{"formula": "initially bare 4H-SiC(11-20) slab + 7.5 Cl nm⁻²", "case": "removal of one surface atom as CCl4(g), 1.07 nm² slab cell", "xc": "rev-vdW-DF2//r2SCAN+rVV10", "remark": "not checked against measurements; an upper bound", "removal energy (at the easiest site found, with any ligands taken from the surface) [eV]": 7.58}
{"formula": "the gas-phase dissociation Co(CO)2(NO)(NMe3)⁻ (in loosely held pieces) → Co(CO)2(NMe3)⁻ + NO", "xc": "ωB97M-V//ωB97X-D3(BJ)", "remark": "not checked against measurements; the double hybrid and the other functionals disagree; spin-contaminated", "dissociation energy at 0 K [eV]": 2.16}
{"formula": "bare Cu(100)", "case": "ordered monolayer of the carboxylic acid C8H8O2 (R-COOH → RCOO* + ½ H2, R = benzyl), 4.51 molecules per nm², 2 per cell", "xc": "optB88-vdW on rev-vdW-DF2 geometries", "remark": "this kind of calculation missed its lab check; such changes were mostly too negative; noisy by about 0.05 eV", "change in work function on coating [eV]": -0.61}
{"formula": "bare monoclinic HfO2(-111)", "case": "Cl atom (in Cl3Zr; bonded to Zr) of the adsorbed product of the step ZrCl4 → ZrCl3* + Cl*, coverage 0.76 per nm²", "xc": "PBEsol ΔSCF on r2SCAN+rVV10 geometries", "remark": "not checked against measurements; the product may have lower forms", "core-level Cl 2p3/2 binding-energy shift (relative to Cl bonded to Zr in gaseous ZrCl4) [eV]": -2.05}
{"formula": "wurtzite gallium mononitride", "sg": "P63mc", "case": "Fe_Ga-F_N, charge +1, Cs symmetry, atom: the defect's F, with 3 Ga as neighbours", "xc": "PBEsol at r2SCAN's lattice", "single-atom (Einstein) wavenumber (stiffest axis, with all other atoms held) [cm-1]": 283}
{"formula": "amorphous Ga2O3 network", "case": "reaction Ga-O + HF → Ga-F + H-O of one molecule with one Ga-O bond, in the reaction product formed at one typical 2.01 Å bond, where the attacked Ga had 6 O ligands and the departing O bound 3 Ga at 107° and 131° to that bond", "xc": "r2SCAN+rVV10", "remark": "a learned potential made the glass; other bonds change too; the molecule falls apart with no barrier; the attacked bond doesn't fully break", "Bader charge of the attacked Ga [e]": 2.01, "Bader charge of the leaving O [e]": -1.29, "Bader charge of the molecule's F [e]": -0.79, "Bader charge of the transferred H [e]": 0.64}
{"formula": "In on Cu's site in amorphous Cu50Zr50", "case": "mean over sites", "xc": "r²SCAN", "remark": "a learned potential made the glass", "Bader charge of In [e]": -0.88, "Bader volume of In [Å³]": 22.5, "magnetic moment of In [μB]": 0, "distance from In to its nearest atom [Å]": 2.55}
{"formula": "diamond-cubic germanium", "sg": "Fd-3m", "case": "N_Ge-C_Ge, μ_tot(q = 0) = 1 μB, μ_tot(q = -1) = 0 μB", "xc": "HSE06", "transition level above valence band (0/-1) [eV]": 0.35, "transition level below conduction band (0/-1) [eV]": 0.44}